AgCd2AlTe4 [I-42m] by r2SCAN+rVV10 → volumetric mass density 5.58 g/cm³, signed distance to the hull of all other phases (positive above) 1 meV per atom, atomization energy per atom 2.91 eV atom⁻¹
MgAu2In2 [Pmmn] by r²SCAN → cell volume per atom 21.2 Å³/atom